DFT results

Mo-Ir compound MoIr in P4/mmm | SCAN | density of states N(E) averaged over approximately E_F ± 0.2 eV 0.452 states/eV per atom | average electron speed at the Fermi level 7.829 10⁵ m/s
Hf-Ga-Al compound HfGaAl2 in P4/mmm | DFT (LDA) | density of states N(E) averaged over approximately E_F ± 0.2 eV 0.436 states/eV per atom | isotropically averaged Drude plasma energy 7.368 eV | free-carrier plasma energy in the ab plane 7.338 eV | ħω_p,c 7.428 eV | bulk resistivity × MFP, directional mean 8.678 10⁻¹⁶ Ω m² | (ρλ)_ab 8.708 10⁻¹⁶ Ω m²